First-principles data

When an In atom (neighbours O at 2.05, 2.07, 2.08, 2.20 and 2.29 Å; nearest metal Zn at 3.15 Å; 2.67 Å from the defect) at interstitial H (charge +1; as a hydroxyl; nearest metals In at 2.5 Å, In at 2.7 Å, In at 2.7 Å, Zn at 2.7 Å and Ga at 2.7 Å) in InGaZnO<sub>4</sub> quenched into the amorphous state at 3 K ps⁻¹ is calculated with LAK on r²SCAN geometries (remark: such values missed their lab check, which had only other elements; a learned potential made the glass), the C_Q(¹¹⁵In) is 355 MHz and the quadrupolar asymmetry parameter η<sub>Q</sub> is 0.67.